First-principles data

[r²SCAN+U] LiNiO2 (lithium nickelate) [C2/m]: spin-phonon shift at Γ = 51 cm⁻¹, lowest optical vibration at Γ in either order = 122 cm⁻¹